According to DFT (PBEsol), Co2PAs in Pmc21 (-1.2% biaxial strain in the (001) plane) has a density of states within about 0.2 eV of the Fermi level of 0.507 states/eV per atom, an energy relative to the unstrained cell of 3.376 meV/atom and a mean in-plane stress, positive in tension of -3.789 GPa.

At the DFT (LDA) level, CuTi in No. 129 (under biaxial strain of -3% in the (001) plane) shows a density of states within about 0.2 eV of the Fermi level of 0.560 states/eV per atom, a mean Fermi velocity of 4.315 10⁵ m/s, an energy relative to the unstrained cell of 13.61 meV/atom and a mean in-plane stress, positive in tension of -5.138 GPa.

At the DFT (PBE) level, Si3CSn2 in No. 156 (at 8 GPa) shows a density of states within about 0.2 eV of the Fermi level of 0.358 states/eV per atom.

At the rVV10 level, Cu2HgSiO4 in P-3m1 shows a density of states within about 0.2 eV of the Fermi level of 0.419 states/eV per atom, a spin polarisation near the Fermi level of -36.20 % and a largest spin moment on one atom of 0.143 μB.

At the DFT (r2SCAN) level, GeSi2C2Sn in No. 44 (at 6 GPa) shows a density of states within about 0.2 eV of the Fermi level of 0.226 states/eV per atom.

According to DFT (PBE), TaAl in P4/mmm (remark: doubtful) has a density of states within about 0.2 eV of the Fermi level of 0.343 states/eV per atom.

According to rev-vdW-DF2, WSbI in No. 187 (at 3 GPa) has a density of states within about 0.2 eV of the Fermi level of 0.882 states/eV per atom.

According to DFT (PBE), ZrTi2SrO6 in No. 123 (at 12 GPa) has a density of states within about 0.2 eV of the Fermi level of 0.477 states/eV per atom.

At the DFT (PBE) level, W2CaBaS6 in No. 123 (lattice parameters set to SrCaW2S6 values) (remark: doubtful) shows a density of states within about 0.2 eV of the Fermi level of 0.337 states/eV per atom.

According to WC, SnTaS2 in No. 194 has a density of states within about 0.2 eV of the Fermi level of 0.292 states/eV per atom.

At the DFT (PBE) level, Co5NbTa2Ti2 in No. 123 (under biaxial strain of +3% in the (110) plane) shows a density of states within about 0.2 eV of the Fermi level of 1.164 states/eV per atom and a mean in-plane stress, positive in tension of 4.225 GPa.

According to DFT (r2SCAN), TiHfSi4 in No. 22 has a density of states within about 0.2 eV of the Fermi level of 0.328 states/eV per atom.